Simulation summary

At the PET-OMat-S (machine-learned potential) level, Fe2 Pd1 Pt5 (space group I4/mmm) (remark: not the ground state) shows a modulus of rigidity (Hill average) of 79.30 GPa, a Hill-averaged Young's modulus of 209.6 GPa, an elastic constant C11 of 327.2 GPa, an elastic constant C12 of 101.3 GPa, an elastic constant C13 of 159.0 GPa and an elastic constant C33 of 265.1 GPa.
At the B3LYP level, As1 Ba2 I1 Se2 Sr2 (space group P2/m) shows a modulus of rigidity (Hill average) of 19.36 GPa, a Hill-averaged Young's modulus of 48.23 GPa, a frequency of the highest optical mode at Γ in the computed cell of 144.2 cm⁻¹, a ΔE_mix vs. P2/m Ba4AsSe2I and P2/m Sr4AsSe2I of 20.97 meV per atom, an isotropic Poisson ratio (VRH) of 0.245 and a v_L (polycrystal) of 3.591 km s⁻¹.